First-principles data

DLPNO-CCSD(T)/CBS//B3LYP-D4 plus ωB97M-V/SMD solvation run on scission by aqueous HF2⁻ of the Zr–N bond in a ZrF3-NH2 cluster modeling the oxidized surface of zirconium nitride, 3 additional explicit water molecules, 1 M etchant, pathway in which the metal first binds the incoming group (remark: this method missed its lab check; includes the metal's uptake of water; the metal may hold too few waters) finished: free energy of the product complex with respect to the isolated reactants at 25 °C = -216.5 kJ mol⁻¹
ωB97M-V/SMD//B3LYP-D4 run on hydrolysis of the Si–O bond in the SiO2 cluster model Si(OSiH3)F2-OSiH3 by H2O in aqueous solution, associative path, 1 extra explicit water, pure water (remark: this method missed its lab check) finished: free energy of the product complex with respect to the isolated reactants at 25 °C = 27.4 kJ mol⁻¹
LC-ωPBE-D3(BJ)/SMD//B3LYP-D4 run on the aqueous cleavage of the Hf-O bond of Hf(OH)3-OTi(OH)3 (a cluster model of doped or mixed HfO2) by H3PO4, 3 further explicit waters, etchant at 1 mol/L, a path on which the metal first binds the new group (remark: this method missed its lab check; includes the metal's uptake of water; the metal may hold too few waters; forms with a further bridge, which can be much lower, were left out) finished: free energy of the product complex with respect to the isolated reactants at 25 °C = -83.9 kJ mol⁻¹
DLPNO-CCSD(T)/CBS//B3LYP-D4 plus ωB97M-V/SMD solvation run on Si-H cleavage by NH2O⁻(aq) in Si(SiH3)(OH)2-H (cluster model for Si), with 3 extra explicit water molecules and 1 M etchant, via an associative route (remark: this method missed its lab check) finished: free energy of the product complex with respect to the isolated reactants at 25 °C = -100.7 kJ mol⁻¹